Calculated properties

| crystal | case | theory | remark | result |
|---|---|---|---|---|
| polar orthorhombic (Pca21) ZrO2 with Sc on 12.5% of the cation sites and F on 6.25% of the anion sites | stress-free, single Zr28Sc4O60F4 special quasirandom structure, collective polarization reversal through the nonpolar tetragonal intermediate | r2SCAN+rVV10 | not checked against measurements | energy barrier for polarization reversal 51.9 meV per formula unit; E_reversed − E_initial (dopants fixed in place) 7.1 meV per formula unit; spontaneous polarisation along c, taken as half the switched charge 48.9 μC/cm² |
| wurtzite-phase Ga0.75Sc0.25N in which 4.17% vacancies on the cation sublattice are compensated by 4.17% vacancies on the nitrogen sublattice | unstressed, one Ga34Sc12N46 SQS, +P to −P along the lowest unconstrained path located, 48 f.u. switched | HSE06 on r2SCAN+rVV10 geometries | not checked against measurements | energy barrier for polarization reversal 91.2 meV per formula unit |
| wurtzite ZnO | (0001) film at +1% biaxial strain, uniform polarization reversal through the layered hexagonal structure | HSE06 on r2SCAN+rVV10 geometries | not checked against measurements | energy barrier for polarization reversal 235.6 meV per formula unit |
| (Mg, Ti)-codoped w-AlN with Mg on 4.17% and Ti on 4.17% of cation sites | unstressed, one Al44Mg2Ti2N48 SQS, +P to −P along the lowest unconstrained path located, 48 f.u. switched | PBEsol | not checked against measurements | energy barrier for polarization reversal 85.9 meV per formula unit |
| polar orthorhombic Hf0.5Zr0.5O2 (space group 29) with cation-site Zn at 6.25% and compensating O vacancies on 3.12% of the O sublattice | zero external stress, single Hf15Zr15Zn2O62 SQS cell, concerted ferroelectric switching by O migration across the cation layers via Pbcm | PBEsol | not checked against measurements | energy barrier for polarization reversal 157.5 meV per formula unit; E_reversed − E_initial (dopants fixed in place) 22.7 meV per formula unit; spontaneous polarisation along c, taken as half the switched charge 69.1 μC/cm² |
| (Ca, Si)-codoped w-GaN with Ca on 4.17% and Si on 4.17% of cation sites | zero pressure, single Ga44Ca2Si2N48 SQS realization, uniform (no nucleation or domain walls) switching through the layered hexagonal structure | r²SCAN | not checked against measurements | energy barrier for polarization reversal 478.7 meV per formula unit; E_reversed − E_initial (dopants fixed in place) 1.8 meV per formula unit; spontaneous polarisation along c, taken as half the switched charge 132.5 μC/cm² |
| polar orthorhombic (Pca21) Hf0.5Zr0.5O2 with Ce on 12.5% of the cation sites | zero external stress, single Hf14Zr14Ce4O64 SQS cell, concerted ferroelectric switching by O migration across the cation layers via Pbcm | HSE06 on r2SCAN+rVV10 geometries | not checked against measurements | energy barrier for polarization reversal 176.1 meV per formula unit |
| wurtzite GaN with Mg on 4.17% of the cation sites and Si on 4.17% of the cation sites | stress-free, one quasi-random Ga44Mg2Si2N48 cell, lowest unconstrained path found for polarization reversal in 48 formula units | LDA | not checked against measurements | energy barrier for polarization reversal 119.7 meV per formula unit |
| (Mg, Zr)-codoped w-GaN with Mg on 8.33% and Zr on 8.33% of cation sites | zero pressure, single Ga40Mg4Zr4N48 SQS realization, uniform (no nucleation or domain walls) switching through the layered hexagonal structure | HSE06 on r2SCAN+rVV10 geometries | not checked against measurements | energy barrier for polarization reversal 340.9 meV per formula unit |
| ferroelectric orthorhombic phase of ZrO2 with 6.25% Ce on cation sites, the dopants filling neighbouring cation layers perpendicular to [010] one after another | Zr30Ce2O64 cell at zero stress, most favorable ferroelectric switching path found without constraints in 32 formula units | r²SCAN | not checked against measurements; its saddle is one of uniform reversal | energy barrier for polarization reversal 31.4 meV per formula unit |
| polar orthorhombic (Pca21) HfO2 | (001) film, biaxial strain ε = -1%, uniform switching, oxygen passing through the cation planes via the Pbcm structure | LDA | not checked against measurements | energy barrier for polarization reversal 172.0 meV per formula unit; spontaneous polarisation along c, taken as half the switched charge 67.2 μC/cm² |
| polar orthorhombic (Pca21) ZrO2 with Gd on 6.25% of the cation sites and F on 3.12% of the anion sites | stress-free, one quasi-random Zr30Gd2O62F2 cell, uniform polarization reversal through the tetragonal structure | r²SCAN | not checked against measurements | energy barrier for polarization reversal 36.6 meV per formula unit; E_reversed − E_initial (dopants fixed in place) 6.0 meV per formula unit; spontaneous polarisation along c, taken as half the switched charge 47.4 μC/cm² |